First-principles data

## Ti2ZnAl (P4/mmm)
r2SCAN meta-GGA results
elastic constant C11: 220 GPa
elastic constant C12: 41.1 GPa
elastic constant C13: 85.3 GPa
elastic constant C33: 181 GPa
elastic constant C44: 111 GPa
elastic constant C66: 41.6 GPa

## AlCrIn2S6 (C2/c, no. 15)
r2SCAN meta-GGA results
elastic constant C11: 111 GPa
elastic constant C12: 44.1 GPa
elastic constant C13: 44.2 GPa
elastic constant C22: 141 GPa
elastic constant C23: 56.1 GPa
elastic constant C33: 131 GPa

## Ba2InGe3 (Cm)
r2SCAN meta-GGA results
elastic constant C46: -4.0 GPa

## GaIn5 (Cmmm, no. 65)
r2SCAN meta-GGA results
remark: elastically unstable
elastic constant C11: 42.5 GPa
elastic constant C12: 38.4 GPa
elastic constant C13: 37.4 GPa
elastic constant C22: 55.4 GPa
elastic constant C23: 41.1 GPa
elastic constant C33: 56.2 GPa

## Cl6IRb (C2/c, no. 15)
r²SCAN+rVV10 results
elastic constant C46: -0.9 GPa

## BaLa3O12Ti4 (P1, no. 1)
r²SCAN+U results
elastic constant C24: 8.3 GPa
elastic constant C25: -0.2 GPa
elastic constant C26: -5.6 GPa
elastic constant C34: 1.5 GPa
elastic constant C35: -12.4 GPa
elastic constant C36: 3.0 GPa

## Sc3SbTe2 (C2/c)
r²SCAN+rVV10 results
elastic constant C11: 117 GPa
elastic constant C12: 37.0 GPa
elastic constant C13: 51.9 GPa
elastic constant C22: 119 GPa
elastic constant C23: 54.3 GPa
elastic constant C33: 102 GPa

## P4Rh7Y3 (C2/m, no. 12)
r2SCAN meta-GGA results
elastic constant C46: -4.7 GPa

## HfZr3 (Pmm2, no. 25)
r2SCAN meta-GGA results
elastic constant C11: 164 GPa
elastic constant C12: 63.7 GPa
elastic constant C13: 65.8 GPa
elastic constant C22: 177 GPa
elastic constant C23: 63.5 GPa
elastic constant C33: 163 GPa

## AsBaBi (P21/m, no. 11)
r²SCAN+rVV10 results
elastic constant C44: 13.4 GPa
elastic constant C55: 21.7 GPa
elastic constant C66: 20.2 GPa
elastic constant C15: -3.5 GPa
elastic constant C25: -0.4 GPa
elastic constant C35: 1.9 GPa

## VMo5Al2 (P-4m2)
r2SCAN meta-GGA results
elastic constant C11: 442 GPa
elastic constant C12: 122 GPa
elastic constant C13: 125 GPa
elastic constant C33: 426 GPa
elastic constant C44: 111 GPa
elastic constant C66: 106 GPa

## AsSe2Y3 (P-3m1, no. 164)
r2SCAN meta-GGA results
elastic constant C11: 144 GPa
elastic constant C12: 42.5 GPa
elastic constant C13: 60.6 GPa
elastic constant C33: 123 GPa
elastic constant C44: 67.5 GPa
elastic constant C14: 26.1 GPa

## C12H12BIN8Pb (P-1, no. 2)
r²SCAN+rVV10 results
elastic constant C44: 4.6 GPa
elastic constant C55: 1.6 GPa
elastic constant C66: 11.3 GPa
elastic constant C14: 1.0 GPa
elastic constant C15: 0.3 GPa
elastic constant C16: 1.7 GPa

## C7H6CuMo2N4O7 (P-1)
r²SCAN+rVV10 results
elastic constant C24: 10.0 GPa
elastic constant C25: -0.1 GPa
elastic constant C26: 6.0 GPa
elastic constant C34: -1.2 GPa
elastic constant C35: -10.9 GPa
elastic constant C36: -4.1 GPa

## LaPtSn2 (P21/m, no. 11)
r2SCAN meta-GGA results
elastic constant C11: 113 GPa
elastic constant C12: 52.1 GPa
elastic constant C13: 71.2 GPa
elastic constant C22: 134 GPa
elastic constant C23: 82.0 GPa
elastic constant C33: 144 GPa

## MoTaTe4 (Pmn21, no. 31)
r²SCAN+rVV10 results
elastic constant C11: 117 GPa
elastic constant C12: 35.8 GPa
elastic constant C13: 26.8 GPa
elastic constant C22: 151 GPa
elastic constant C23: 18.1 GPa
elastic constant C33: 52.6 GPa